compound & space group & method & ρλ along the worst axis [×10⁻¹⁶ Ω m²] \\
\hline
La2Cu3Au2 & C2/m & DFT-r2SCAN & 22.4 \\